First-principles data

P3Pd3Sr2 (Immm, no. 71)
functional: r2SCAN
ρ_calc: 6.38 g/cm^3
ΔE vs. competing phases: -4 meV per atom
E_coh: 4.26 eV/atom
density of states at the Fermi energy: 0.26 per eV per atom

LiSrN2 (Amm2)
functional: r2SCAN
ρ_calc: 3.85 g/cm^3
ΔE vs. competing phases: 166 meV per atom
E_coh: 3.67 eV/atom
density of states at the Fermi energy: 0.32 per eV per atom

CsTiOF3 (P31m)
functional: r2SCAN+rVV10
ρ_calc: 4.18 g/cm^3
E_coh: 5.35 eV/atom

HfO(ClO2)2 (C2), no spin
functional: r2SCAN
ρ_calc: 4.02 g/cm^3
E_coh: 4.01 eV/atom

half-Heusler HfRuSb
functional: r2SCAN+rVV10
ρ_calc: 10.85 g/cm^3
ΔE vs. competing phases: 79 meV per atom
E_coh: 5.99 eV/atom
density of states at the Fermi energy: 1.11 per eV per atom

AsCaCu (P63/mmc, no. 194)
functional: r2SCAN+rVV10
ρ_calc: 5.05 g/cm^3
ΔE vs. competing phases: -86 meV per atom
E_coh: 4.08 eV/atom

GaReSi (P4/nmm, no. 129)
functional: r2SCAN
ρ_calc: 10.79 g/cm^3
E_coh: 5.24 eV/atom
density of states at the Fermi energy: 0.048 per eV per atom

Ca2FP (Pmmn, no. 59)
functional: r2SCAN
ρ_calc: 2.55 g/cm^3
ΔE vs. competing phases: 23 meV per atom
E_coh: 4.52 eV/atom

ordered AgTe1.5Se0.5 (P-3m1, no. 164)
functional: r2SCAN+rVV10
ρ_calc: 7.45 g/cm^3
ΔE vs. competing phases: 45 meV per atom
E_coh: 2.78 eV/atom
density of states at the Fermi energy: 0.31 per eV per atom

BiBr2CsO (P4/mmm, no. 123)
functional: rev-vdW-DF2
ρ_calc: 5.46 g/cm^3
ΔE vs. competing phases: 272 meV per atom
density of states at the Fermi energy: 0.07 per eV per atom

N2OTiZn2 (Cmc21, no. 36)
functional: r2SCAN
ρ_calc: 5.09 g/cm^3
ΔE vs. competing phases: 18 meV per atom
E_coh: 4.58 eV/atom

GaAlN2 (P3m1)
functional: r2SCAN+D4
ρ_calc: 4.80 g/cm^3
ΔE vs. competing phases: 8 meV per atom